Calculated properties

Crystal; Symmetry; Case; Theory; Remark; Biaxial σ_ideal (true stress, first peak) [GPa]; in-plane equibiaxial strain ΔL/L0 at the stress peak [%]
CoAl; Pm-3m; (100) biaxial tension, equal in-plane strains, zero out-of-plane normal stress; RPBE; "not checked against measurements; in r2SCAN an instability sets in before the peak"; 28.3; 22